{"compound": "Pb4SeTe3", "space_group": "Cmmm", "method": "DFT (r2SCAN)", "E_form [eV/atom]": -0.5}
{"compound": "Y3MnAl3Ge2", "space_group": "P-62m", "method": "WC", "remark": "doubtful: it includes the strain energy of another functional's geometry", "E_form [eV/atom]": -0.7}
{"compound": "InBNP", "space_group": "Cm", "method": "vdW-DF2", "remark": "doubtful: it includes the strain energy of another functional's geometry", "E_form [eV/atom]": 0.2}
{"compound": "RuCoCu2Al6", "space_group": "P3m1", "method": "MACE-MPA-0 (machine-learned potential)", "E_form [eV/atom]": -0.4}
{"compound": "YbNi4P2", "space_group": "P42/mnm", "method": "DFT-PBEsol", "E_form [eV/atom]": -0.9}
{"compound": "FeB-type zirconium monogermanide", "method": "DFT (r2SCAN)", "E_form [eV/atom]": -0.9}
{"compound": "VRuCoGa", "space_group": "F-43m", "method": "DFT-PBEsol", "E_form [eV/atom]": -0.3}
{"compound": "Cu2In2Sb", "space_group": "C2/m", "method": "BEEF-vdW", "remark": "doubtful: it includes the strain energy of another functional's geometry", "E_form [eV/atom]": 0.1}